When the R3m phase of InGaZnO4 with aluminum impurities occupying 4% of the indium lattice sites (4.9×10²⁰ per cm³) (crystal with Ga and Zn in separate layers, periodic array of neutral dopants, at the undoped r2SCAN lattice, no spin-orbit coupling) is calculated with LAK on r²SCAN geometries (remark: not checked against measurements), the conduction-band velocity normalised to the undoped value, after correction for supercell folding, at the energy to which one electron per dopant would fill the band is 1, the unfolded conduction-band spectral weight at the Fermi level expected for one electron per dopant is 99 %, the Al-projected weight of the conduction band at the EF expected for one electron per dopant is 0.3 % and the replaced-atom character of the undoped conduction band at the energy corresponding to a filling of one electron per dopant is 1.1 %. We ran r²SCAN on Bi-doped InAs (F-43m, 6.25% of As sites substituted, 1.1×10²¹ cm⁻³) (periodic array of neutral dopants, at the undoped r2SCAN+rVV10 lattice, no spin-orbit coupling) (remark: not checked against measurements) and found that its conduction-band velocity normalised to the undoped value, after correction for supercell folding, at the energy to which one electron per dopant would fill the band is 1, its unfolded conduction-band spectral weight at the Fermi level expected for one electron per dopant is 95 %, its Bi-projected weight of the conduction band at the EF expected for one electron per dopant is 2.2 % and its replaced-atom character of the undoped conduction band at the energy corresponding to a filling of one electron per dopant is 2.8 %. When Si3Ge (P-4m2) doped with indium to 1.9×10²⁰ cm⁻³ (1.56% of the germanium sites) (ordered alloy, periodic array of neutral dopants, at the undoped r2SCAN lattice, no spin-orbit coupling) is calculated with r²SCAN (remark: not checked against measurements; the mass is rough, as the band is strongly mixed), the ratio of doped to pristine band group velocity at the Fermi level, with supercell folding corrected for is 0.94. When B-doped GaAs (F-43m, 6.25% of Ga sites substituted, 1.4×10²¹ cm⁻³) (periodic array of neutral dopants, at the undoped r2SCAN lattice, no spin-orbit coupling) is calculated with r²SCAN (remark: not checked against measurements), the conduction-band velocity normalised to the undoped value, after correction for supercell folding, at the energy to which one electron per dopant would fill the band is 0.98, the unfolded conduction-band spectral weight at the Fermi level expected for one electron per dopant is 89 %, the B-projected weight of the conduction band at the EF expected for one electron per dopant is 4.3 % and the replaced-atom character of the undoped conduction band at the energy corresponding to a filling of one electron per dopant is 3.9 %. We ran HSE06 on r²SCAN geometries on GaAs (F-43m) with Si on 3.12% of the Ga sites (6.9×10²⁰ cm⁻³) (periodic array of neutral dopants, at the undoped r2SCAN lattice, no spin-orbit coupling) (remark: not checked against measurements) and found that its ratio of doped to pristine band group velocity at the Fermi level, with supercell folding corrected for is 1, its unfolded spectral weight at the Fermi wave vector kF is 81 %, its Si contribution to the band at the Fermi level is 7.0 % and its fraction of the band on the replaced host atom prior to doping, at the Fermi surface is 1.9 %. We ran HSE06 on r²SCAN+rVV10 geometries on 2H-MoS2:Nb (P63/mmc, 12.5% Mo-site substitution, [Nb] = 2.3×10²¹ cm⁻³) (bulk layered crystal, periodic array of neutral dopants, at the undoped r2SCAN+rVV10 lattice, no spin-orbit coupling) (remark: not checked against measurements; the band is ill-defined at some k-points) and found that its ratio of doped to pristine band group velocity at the Fermi level, with supercell folding corrected for is 1.06, its unfolded spectral weight at the Fermi wave vector kF is 82 %, its Nb contribution to the band at the Fermi level is 3.7 % and its fraction of the band on the replaced host atom prior to doping, at the Fermi surface is 7.7 %. We ran LAK on r²SCAN geometries on ZnO (hexagonal, P63mc) with 2.78% Ge occupancy on the Zn site (1.2×10²¹ cm⁻³) (periodic array of neutral dopants, at the undoped r2SCAN lattice, no spin-orbit coupling) (remark: not checked against measurements) and found that its ratio of doped to pristine band group velocity at the Fermi level, with supercell folding corrected for is 0.99, its unfolded spectral weight at the Fermi wave vector kF is 91 %, its Ge contribution to the band at the Fermi level is 4.0 % and its fraction of the band on the replaced host atom prior to doping, at the Fermi surface is 1.2 %. When Ta-substituted 2H-WSe2 (P63/mmc, 3.12% of W replaced, N_Ta = 5.0×10²⁰ cm⁻³) (bulk layered crystal, periodic array of neutral dopants, at the undoped r2SCAN+rVV10 lattice, no spin-orbit coupling) is calculated with TASK on r²SCAN+rVV10 geometries (remark: not checked against measurements), the ratio of doped to pristine band group velocity at the Fermi level, with supercell folding corrected for is 0.97, the unfolded spectral weight at the Fermi wave vector kF is 76 %, the Ta contribution to the band at the Fermi level is 6.3 % and the fraction of the band on the replaced host atom prior to doping, at the Fermi surface is 2.3 %. We ran HSE06 on r²SCAN geometries on Si (Fd-3m) with Bi on 0.781% of the Si sites (3.9×10²⁰ cm⁻³) (periodic array of neutral dopants, at the undoped r2SCAN lattice, no spin-orbit coupling) (remark: not checked against measurements) and found that its ratio of doped to pristine band group velocity at the Fermi level, with supercell folding corrected for is 1, its unfolded spectral weight at the Fermi wave vector kF is 85 %, its Bi contribution to the band at the Fermi level is 4.9 % and its fraction of the band on the replaced host atom prior to doping, at the Fermi surface is 0.8 %. We ran TASK on r²SCAN geometries on Ge-doped SnO2 (P42/mnm, 6.25% of Sn sites substituted, 1.7×10²¹ cm⁻³) (periodic array of neutral dopants, at the undoped r2SCAN lattice, no spin-orbit coupling) (remark: not checked against measurements) and found that its conduction-band velocity normalised to the undoped value, after correction for supercell folding, at the energy to which one electron per dopant would fill the band is 1, its unfolded conduction-band spectral weight at the Fermi level expected for one electron per dopant is 98 %, its Ge-projected weight of the conduction band at the EF expected for one electron per dopant is 4.0 % and its replaced-atom character of the undoped conduction band at the energy corresponding to a filling of one electron per dopant is 3.3 %. When GaN (hexagonal, P63mc) with 6.25% Ge occupancy on the Ga site (2.7×10²¹ cm⁻³) (periodic array of neutral dopants, at the undoped r2SCAN lattice, no spin-orbit coupling) is calculated with r²SCAN (remark: not checked against measurements), the ratio of doped to pristine band group velocity at the Fermi level, with supercell folding corrected for is 1, the unfolded spectral weight at the Fermi wave vector kF is 90 %, the Ge contribution to the band at the Fermi level is 8.5 % and the fraction of the band on the replaced host atom prior to doping, at the Fermi surface is 2.2 %. When R3m InGaZnO4 with 25% of the Zn atoms replaced by Ge (3.1×10²¹ cm⁻³) (crystal with Ga and Zn in separate layers, periodic array of neutral dopants, at the undoped r2SCAN lattice, no spin-orbit coupling) is calculated with HSE06 on r²SCAN geometries (remark: not checked against measurements), the ratio of doped to pristine band group velocity at the Fermi level, with supercell folding corrected for is 1.16, the unfolded spectral weight at the Fermi wave vector kF is 80 %, the Ge contribution to the band at the Fermi level is 8.5 % and the fraction of the band on the replaced host atom prior to doping, at the Fermi surface is 2.0 %. We ran HSE06 on r²SCAN geometries on beta-Ga2O3 (C2/m) containing 3.2×10²¹ germanium atoms per cubic centimeter in place of 8.33% of its gallium atoms (periodic array of neutral dopants, site beside 4 O, at the undoped r2SCAN lattice, site symmetry m, no spin-orbit coupling) (remark: not checked against measurements; another form is close in energy, and other methods may prefer it) and found that its ratio of doped to pristine band group velocity at the Fermi level, with supercell folding corrected for is 1.1, its unfolded spectral weight at the Fermi wave vector kF is 82 %, its Ge contribution to the band at the Fermi level is 15 % and its fraction of the band on the replaced host atom prior to doping, at the Fermi surface is 3.6 %. When ZnO (hexagonal, P63mc) with 2.78% Se occupancy on the O site (1.2×10²¹ cm⁻³) (periodic array of neutral dopants, at the undoped r2SCAN lattice, no spin-orbit coupling) is calculated with TASK on r²SCAN geometries (remark: not checked against measurements), the conduction-band velocity normalised to the undoped value, after correction for supercell folding, at the energy to which one electron per dopant would fill the band is 1.01, the unfolded conduction-band spectral weight at the Fermi level expected for one electron per dopant is 95 %, the Se-projected weight of the conduction band at the EF expected for one electron per dopant is 1.7 % and the replaced-atom character of the undoped conduction band at the energy corresponding to a filling of one electron per dopant is 1.5 %. When 4H-SiC (P63mc) with P on 1.56% of the C sites (7.6×10²⁰ cm⁻³) (periodic array of neutral dopants, site beside 4 Si (hexagonal), at the undoped r2SCAN lattice, site symmetry 3m, no spin-orbit coupling) is calculated with TASK on r²SCAN geometries (remark: not checked against measurements; another form is close in energy, and other methods may prefer it), the ratio of doped to pristine band group velocity at the Fermi level, with supercell folding corrected for is 1.01, the unfolded spectral weight at the Fermi wave vector kF is 98 %, the P contribution to the band at the Fermi level is 2.2 % and the fraction of the band on the replaced host atom prior to doping, at the Fermi surface is 0.3 %. When GaN (hexagonal, P63mc) with 6.25% Be occupancy on the Ga site (2.7×10²¹ cm⁻³) (periodic array of neutral dopants, at the undoped r2SCAN lattice, no spin-orbit coupling) is calculated with TASK on r²SCAN geometries (remark: not checked against measurements), the ratio of doped to pristine band group velocity at the Fermi level, with supercell folding corrected for is 0.95, the unfolded spectral weight at the Fermi wave vector kF is 77 %, the Be contribution to the band at the Fermi level is 1.3 % and the fraction of the band on the replaced host atom prior to doping, at the Fermi surface is 1.5 %.